NbS₂ [R3̄m] by mBEEF -> N(E) within ~0.4 eV of EF 0.518 states/eV per atom